| Crystal | Symmetry | Theory | Remark | Formation energy [eV/atom] |
|---|---|---|---|---|
| ordered Mg$_{0.25}$Zn$_{0.75}$Se | R3m, no. 160 | r²SCAN | - | -0.99 |
| C$_{4}$CrSi$_{2}$W | P3m1, no. 156 | rev-vdW-DF2 | doubtful: it includes the strain energy of another functional's geometry | 0.21 |